Computed values

[r2SCAN ΔSCF on r2SCAN+rVV10 geometries] dehydrated a-SiO2 (strained, exposed Si sites, 1.4 free OH nm⁻²), O atom (bonded to H and C, and to Si of the surface) of intact adsorbed MeOH, adsorbed at an areal density of 0.69/nm² (remark: its lab check passed, but had no case like this; one small patch, and a learned potential made the glass; the surface is metastable, as it has a lower form): BE(O 1s) relative to E_vac of the surface prior to adsorption (single-line experimental calibration) = 541.53 eV, O 1s binding energy shift relative to the substrate peak = 3.36 eV, O 1s initial-state shift vs. the substrate line = 2.92 eV, final-state contribution to the O 1s core-level shift relative to the substrate peak = 0.44 eV
[PBEsol ΔSCF on r2SCAN+rVV10 geometries] OH-terminated m-HfO2(-111) (terminal OH: 2.3 nm⁻², bridging OH: 2.3 nm⁻²), surface O atom (bonded to 3 Hf, and to Hf of the adsorbate; 1.2 Å below the adsorbate-free surface's top heavy atom) beside reacted HfCl4 (split into Cl3Hf (on Hf and O) and Cl (on Hf)), adsorbed at an areal density of 0.76/nm² (remark: its lab check passed, but had no case like this; other products may be lower): BE(O 1s) relative to E_vac of the surface prior to adsorption (single-line experimental calibration) = 535.18 eV, O 1s binding energy shift relative to the substrate peak = -0.17 eV